With r2SCAN+rVV10, we obtain for a gain peak (mostly the antisymmetric C-H stretch of CH3 bonded to N; the higher in wavenumber of 2 such) in the infrared difference spectrum (after less before, reacting groups only, field normal to the surface, 20 cm-1 line width) of the step O-H* + HfCp(NMe2)3 → O-Hf(C5H5)(NMe2)2* + HNMe2 on hydroxylated (101) face of α-cristobalite SiO2 with 4.9 OH nm⁻² present as single silanols (in-plane cell area of 1.6 nm²) (remark: not checked against measurements; the product may have lower forms) an infrared intensity gained (per cell, as that of one line of the same height) of 4.7 km/mol.

With r2SCAN+rVV10, we obtain for a gain peak (mostly the O-H stretch of OH bonded to two Al) in the infrared difference spectrum (after less before, reacting groups only, field normal to the surface, 20 cm-1 line width) of the step O-H* + Hf(MeCp)2Me(OMe) → O-Hf(MeCp)2(OMe)* + CH4 on hydroxylated α-Al2O3(0001), with 15.3 bridging OH per nm² (1.4 nm² cell) (remark: not checked against measurements; the product may have lower forms) an infrared intensity gained (per cell, as that of one line of the same height) of 18 km/mol.

Calculations on a gain peak (mostly the Si-H stretch of SiH bonded to three Si) in the infrared difference spectrum (after less before, reacting groups only, field normal to the surface, 20 cm-1 line width) of the step SiH4(g) → SiH3* + H* (at two bonded surface atoms (bare Si and bare Si)) on otherwise hydrogen-terminated Si(110) surface (in-plane cell area of 1.3 nm²) with r2SCAN+rVV10 (remark: not checked against measurements; this method's intensities are noisy on Si and Ge, and weak ones by twofold or more; the product may have lower forms) yield an infrared intensity gained (per cell, as that of one line of the same height) of 7.1 km/mol.

With r2SCAN+rVV10, we obtain for a gain peak (mostly the N-C stretch of CH3 bonded to N) in the infrared difference spectrum (after less before, reacting groups only, field normal to the surface, 20 cm-1 line width) of the step Hf(NEtMe)4 → Hf(NEtMe)3* + NEtMe* on bare β-Si3N4(0001) (1.5 nm² cell) (remark: not checked against measurements; the product may have lower forms) an infrared intensity gained (per cell, as that of one line of the same height) of 25 km/mol.

With r2SCAN+rVV10, we obtain for a gain peak (mostly the antisymmetric deformation of CH3 bonded to Si) in the infrared difference spectrum (after less before, reacting groups only, field normal to the surface, 20 cm-1 line width) of the step Ge-H* + SiMe3(NMe2) → Ge-SiMe3* + HNMe2 on H-passivated Ge(100)-2×1 surface made up of H–Ge–Ge–H dimers (in-plane cell area of 1.3 nm²) (remark: not checked against measurements; this method's intensities are noisy on Si and Ge, and weak ones by twofold or more; the product may have lower forms) an infrared intensity gained (per cell, as that of one line of the same height) of 4.1 km/mol.

With r2SCAN+rVV10, we obtain for a gain peak (mostly the rock of CH3 bonded to N; the lower in wavenumber of 2 such) in the infrared difference spectrum (after less before, reacting groups only, field normal to the surface, 20 cm-1 line width) of the step Hf(NMe2)4 → Hf(NMe2)3* + NMe2* on pristine Ru(0001) slab (in-plane cell area of 1.0 nm²) (remark: not checked against measurements; the product may have lower forms) an infrared intensity gained (per cell, as that of one line of the same height) of 2.6 km/mol.

Calculations on a gain peak (mostly the antisymmetric C-H stretch of CH3 bonded to N; the higher in wavenumber of 2 such) in the infrared difference spectrum (after less before, reacting groups only, field normal to the surface, 20 cm-1 line width) of the step N-H* + Hf(NMe2)4 → N-Hf(NMe2)3* + HNMe2 on (10-10) surface of AlN with one NH2 group bonded to each outermost aluminum and one hydrogen atom to each outermost nitrogen (in-plane cell area of 0.9 nm²) with r2SCAN+rVV10 (remark: not checked against measurements; noisy force constants; the product may have lower forms) yield an infrared intensity gained (per cell, as that of one line of the same height) of 22 km/mol.

Calculations on a gain peak (mostly the antisymmetric C-H stretch of CH3 bonded to Si) in the infrared difference spectrum (after less before, reacting groups only, field normal to the surface, 20 cm-1 line width) of the step C-H* + SiMe3(NMe2) → C-SiMe3* + HNMe2 on hydrogen-terminated diamond (111) surface with one H on each surface C (in-plane cell area of 0.9 nm²) with r2SCAN+rVV10 (remark: not checked against measurements; the product may have lower forms) yield an infrared intensity gained (per cell, as that of one line of the same height) of 31 km/mol.